DFT results

DFT-r2SCAN predicts that ZrMoRu2P2 (P2_1/m) has an E_f of -0.9 eV atom⁻¹.
DFT-r2SCAN predicts that GdNiAl4Ge2 (R-3m) has an E_f of -0.5 eV atom⁻¹.
DFT-r2SCAN gives the (103) surface plane of La3Ta2N6 (I4/mmm) a specific surface energy of 1.5 J m-2.
DFT-r2SCAN predicts that Mg4Rh2Pt (I4/mmm) has a volume of 16 Å^3/atom.